Computed values

Formula & Symmetry & Functional & Volumetric mass density [g/cm^3] & Decomposition energy (negative if stable) [meV/atom] & Atomization energy per atom [eV atom⁻¹] \\
\hline
Ca3(BO3)As & R-3c & r²SCAN & 3.30 & 100 & 5.51 \\